Calculated properties

Zr3Pt3ZnAl2 in Amm2 | r2SCAN meta-GGA | field gradient Vzz (Zn) 1.96 ×10²¹ V/m² | field gradient's asymmetry (Zn) 0.56 | quadrupole coupling size (Zn) 5.79 MHz | highest NQR line (Zn) 1.65 MHz | field gradient Vzz (Al) 0.62 ×10²¹ V/m² | field gradient's asymmetry (Al) 0.52
orthorhombic NiPt2F11 in #72 | r2SCAN+U+rVV10 | field gradient Vzz (Ni) 5.96 ×10²¹ V/m² | field gradient's asymmetry (Ni) 0.03 | quadrupole coupling size (Ni) 23.3 MHz | highest NQR line (Ni) 11.7 MHz
CsRbAg2I4 in I222 | r2SCAN+rVV10 | field gradient Vzz (Cs) 3.38 ×10²¹ V/m² | field gradient's asymmetry (Cs) 0.28 | quadrupole coupling size (Cs) 0.280 MHz | highest NQR line (Cs) 0.060 MHz | field gradient Vzz (Rb) 1.74 ×10²¹ V/m² | field gradient's asymmetry (Rb) 0.70
triclinic C7H7NO3 in #2 | r2SCAN+rVV10 | field gradient Vzz (N) -3.26 ×10²¹ V/m² | field gradient's asymmetry (N) 0.71 | quadrupole coupling size (N) 1.61 MHz | highest NQR line (N) 1.49 MHz
tetragonal Pr2Fe2O3Se2 in #139 | r2SCAN meta-GGA | field gradient Vzz (Fe) 8.47 ×10²¹ V/m² | field gradient's asymmetry (Fe) 0.30 | field gradient Vzz (Se) -3.77 ×10²¹ V/m² | field gradient's asymmetry (Se) 0.00
hexagonal Hf3Ti3GaSb2 in #189 | r2SCAN meta-GGA | field gradient Vzz (Hf) -16.4 ×10²¹ V/m² | field gradient's asymmetry (Hf) 0.54 | quadrupole coupling size (Hf) 1333 MHz | highest NQR line (Hf) 277 MHz | field gradient Vzz (Ti) 0.72 ×10²¹ V/m² | field gradient's asymmetry (Ti) 0.52
ZrAgSn in Pnma | r2SCAN meta-GGA | field gradient Vzz (Zr) -9.44 ×10²¹ V/m² | field gradient's asymmetry (Zr) 0.04 | quadrupole coupling size (Zr) 40.2 MHz | highest NQR line (Zr) 12.0 MHz | field gradient Vzz (Ag) 2.21 ×10²¹ V/m² | field gradient's asymmetry (Ag) 0.75
β-zinc tetraborate | r2SCAN meta-GGA | field gradient Vzz (Zn) 3.79 ×10²¹ V/m² | field gradient's asymmetry (Zn) 0.18 | quadrupole coupling size (Zn) 11.2 MHz | highest NQR line (Zn) 3.33 MHz
tetragonal CaAg4Zn2 in #139 | r2SCAN meta-GGA | field gradient Vzz (Zn) 0.16 ×10²¹ V/m² | field gradient's asymmetry (Zn) 0.00 | quadrupole coupling size (Zn) 0.484 MHz | highest NQR line (Zn) 0.145 MHz
CdBeSe2 in Pna21 | r2SCAN meta-GGA | field gradient Vzz (Cd) 2.02 ×10²¹ V/m² | field gradient's asymmetry (Cd) 0.55 | field gradient Vzz (Be) 0.031 ×10²¹ V/m² | field gradient's asymmetry (Be) 0.10 | quadrupole coupling size (Be) 0.040 MHz | highest NQR line (Be) 0.020 MHz
hexagonal Y2MgRu3 in #194 | r2SCAN meta-GGA | field gradient Vzz (Y) -0.70 ×10²¹ V/m² | field gradient's asymmetry (Y) 0.00 | field gradient Vzz (Mg) -2.09 ×10²¹ V/m² | field gradient's asymmetry (Mg) 0.00 | quadrupole coupling size (Mg) 10.0 MHz | highest NQR line (Mg) 3.01 MHz
tetragonal BaMg2NiZn in #123 | r2SCAN meta-GGA | field gradient Vzz (Zn) -10.1 ×10²¹ V/m² | field gradient's asymmetry (Zn) 0.00 | quadrupole coupling size (Zn) 29.7 MHz | highest NQR line (Zn) 8.92 MHz
tetragonal CaSc4Ag5 in #123 | r2SCAN meta-GGA | field gradient Vzz (Ca) -2.07 ×10²¹ V/m² | field gradient's asymmetry (Ca) 0.00 | quadrupole coupling size (Ca) 2.04 MHz | highest NQR line (Ca) 0.437 MHz
trigonal KPbSnBr6 in #163 | r2SCAN+rVV10 | field gradient Vzz (Sn) -0.148 ×10²¹ V/m² | field gradient's asymmetry (Sn) 0.00 | field gradient Vzz (Br) 21.5 ×10²¹ V/m² | field gradient's asymmetry (Br) 0.85 | quadrupole coupling size (Br) 161 MHz | highest NQR line (Br) 89.6 MHz
orthorhombic YZrPd2 in #38 | r2SCAN meta-GGA | field gradient Vzz (Y) 3.92 ×10²¹ V/m² | field gradient's asymmetry (Y) 0.80 | field gradient Vzz (Zr) 0.82 ×10²¹ V/m² | field gradient's asymmetry (Zr) 0.08 | quadrupole coupling size (Zr) 3.50 MHz | highest NQR line (Zr) 1.05 MHz
rhombohedral PbAl2Sb2O7 in #155 | r2SCAN meta-GGA | field gradient Vzz (Sb) -33.8 ×10²¹ V/m² | field gradient's asymmetry (Sb) 0.00 | quadrupole coupling size (Sb) 443 MHz | highest NQR line (Sb) 133 MHz
Fe2Cu2Al3 in Cmmm | r2SCAN meta-GGA | field gradient Vzz (Fe) 1.78 ×10²¹ V/m² | field gradient's asymmetry (Fe) 0.13 | field gradient Vzz (Cu) 2.28 ×10²¹ V/m² | field gradient's asymmetry (Cu) 0.49 | quadrupole coupling size (Cu) 12.1 MHz | highest NQR line (Cu) 6.31 MHz
orthorhombic Ti2Pt8Ge in #71 | r2SCAN meta-GGA | field gradient Vzz (Ti) -1.94 ×10²¹ V/m² | field gradient's asymmetry (Ti) 0.56 | quadrupole coupling size (Ti) 11.6 MHz | highest NQR line (Ti) 2.40 MHz | field gradient Vzz (Ge) 10.9 ×10²¹ V/m² | field gradient's asymmetry (Ge) 0.47
orthorhombic Pd2CuAu3 in #65 | r2SCAN meta-GGA | field gradient Vzz (Cu) -0.29 ×10²¹ V/m² | field gradient's asymmetry (Cu) 0.58 | quadrupole coupling size (Cu) 1.56 MHz | highest NQR line (Cu) 0.821 MHz
monoclinic Sc3CSeF in #11 | r2SCAN meta-GGA | field gradient Vzz (C) 0.39 ×10²¹ V/m² | field gradient's asymmetry (C) 0.48 | field gradient Vzz (Se) 6.60 ×10²¹ V/m² | field gradient's asymmetry (Se) 0.22 | field gradient Vzz (F) -2.63 ×10²¹ V/m² | field gradient's asymmetry (F) 0.17
rhombohedral Ca2Pd2Au15 in #166 | r2SCAN meta-GGA | field gradient Vzz (Ca) 0.66 ×10²¹ V/m² | field gradient's asymmetry (Ca) 0.00 | quadrupole coupling size (Ca) 0.652 MHz | highest NQR line (Ca) 0.140 MHz | field gradient Vzz (Pd) 3.32 ×10²¹ V/m² | field gradient's asymmetry (Pd) 0.00
orthorhombic SrAgScTe2Se in #63 | r2SCAN+rVV10 | field gradient Vzz (Sc) 1.48 ×10²¹ V/m² | field gradient's asymmetry (Sc) 0.43 | quadrupole coupling size (Sc) 7.88 MHz | highest NQR line (Sc) 1.66 MHz | field gradient Vzz (Te) 9.58 ×10²¹ V/m² | field gradient's asymmetry (Te) 0.53
monoclinic C14H12BBrN2O2 in #12 | r2SCAN+rVV10 | field gradient Vzz (B) 2.98 ×10²¹ V/m² | field gradient's asymmetry (B) 0.33 | quadrupole coupling size (B) 2.93 MHz | highest NQR line (B) 1.49 MHz | field gradient Vzz (O) 9.40 ×10²¹ V/m² | field gradient's asymmetry (O) 0.09
hexagonal LaRhPdSn in #187 | r2SCAN meta-GGA | field gradient Vzz (Rh) 5.14 ×10²¹ V/m² | field gradient's asymmetry (Rh) 0.00 | field gradient Vzz (Pd) 4.47 ×10²¹ V/m² | field gradient's asymmetry (Pd) 0.00 | quadrupole coupling size (Pd) 71.4 MHz | highest NQR line (Pd) 21.4 MHz